Computed values

ωB97X-D3(BJ) predicts that the insertion reaction RhCl(CO)₂ + SiHCl → Rh(SiHCl₂)(CO)₂ in the gas phase (remark: an atom bridges the metal and another atom in the product) has a Rh-Cl distance (broken bond, in the product) of 3.79 Å, a Rh-Cl Mayer bond order (broken bond, in the product) of 0.03, a Rh-Si distance (new bond in the product) of 2.26 Å, a Rh-Si Mayer bond order (new bond in the product) of 0.86, a Si-Cl distance (new bond in the product) of 2.04 Å and a Si-Cl Mayer bond order (new bond in the product) of 1.17.
ωB97X-D3(BJ) gives the vapor-phase ligand metathesis of Rh(CH₃)₂Cl with Al(CH₃)₃ giving Rh(CH₃)₃ and Al(CH₃)₂Cl a Rh-Cl distance (reacting bond in the first reactant) of 2.19 Å, a Rh-Cl Mayer bond order (reacting bond in the first reactant) of 1.00, a Hirshfeld charge on the Rh in the first reactant of 0.41 e, a Al-C distance (reacting bond in the second reactant) of 1.96 Å, a Al-C Mayer bond order (reacting bond in the second reactant) of 1.05 and a Hirshfeld charge on the Al in the second reactant of 0.59 e.